First-principles data

compound & case & functional & remark & relative energy of the substitutional Hf–vacancy pair on Ir sites, referenced to the most stable Hf state there [eV] \\
\hline
lateral Hf diffusion within the coincidence-lattice interface of Ir(111) on Ti-terminated TiN(111) & matched at 16:13 surface cells, rotated by 13.9°, TiN strained by 0.8% and 0.8% & r2SCAN & this method missed its lab check; an idealized interface; metastable, as the host can rebuild around the defect & 0.89 \\